{"compound": "aqueous Si-N acid hydrolysis of Si(NH2)F2-NH2 (SiN cluster model) with H3O⁺", "system": "3 further explicit waters, etchant at 1 mol/L, associative path", "method": "ωB97M-V/SMD//B3LYP-D4", "remark": "this method missed its lab check; another path, with a much lower barrier, may be taken instead; ωB97M-V's Si-N barriers are far below those from measured etch rates", "gas-phase electronic contribution to ΔG‡ at 25 °C [kJ/mol]": 82.1, "continuum solvation contribution to ΔG‡ at 25 °C [kJ/mol]": -12.5, "ΔZPVE term in ΔG‡ (25 °C) [kJ/mol]": -10.0, "thermal enthalpy part of the Gibbs energy barrier at 25 °C [kJ/mol]": 0.7, "entropy correction (-TΔS) to the Gibbs activation energy at 25 °C [kJ/mol]": -1.8}